## HMe-amd adsorbed on Al-terminated Ni2Al3(10-11), HMe-amd: N,N'-dimethylacetamidine
rev-vdW-DF2 results
minimum adsorbate–surface N–Al distance: 2.00 Å
minimum adsorbate–surface C–Al distance: 2.12 Å
longest intra-adsorbate C-N bond length: 1.53 Å
length of the C–C bond in the adsorbed state: 1.52 Å

## NH adsorbed on Al/Co-terminated CoAl(110) precovered with 6.6 Al(CH3) per nm², 0.91 nm² cell
rev-vdW-DF2 results
remark: an adsorbed state may be short-lived
minimum adsorbate–surface N–Al distance: 1.84 Å
minimum adsorbate–surface N–Co distance: 1.95 Å
N-H bond length of the adsorbed species: 1.02 Å